Calculated properties

* amorphous InGaZnO4 (cooled at 270 K/ps), O atom (bonded to 2 In and 1 Zn; 3.18 Å from the defect) at an O vacancy (charge 0; the missing O was bonded to 1 In and 2 Zn; nearest metals Zn at 1.4 Å, In at 1.7 Å, Zn at 1.8 Å, In at 3.2 Å and Zn at 3.5 Å): HSE06 on r²SCAN geometries (remark: such values missed their lab check; a learned potential made the glass; the structure isn't a minimum in HSE06) ¹⁷O quadrupolar coupling constant C_Q 5.26 MHz